Computed values

Within SevenNet-0 (machine-learned potential), a (010)-oriented Sc6GeS5 surface (C2/m) (11.0 Å thick layer) is found to have a surface energy γ of 0.9 J/m^2.